First-principles data

Mo3 S2 Se4 in Cm, No. 8 | PET-OMat-S+D3(BJ) (machine-learned potential) | lowest optical phonon at the zone centre (negative if imaginary) 98.07 cm⁻¹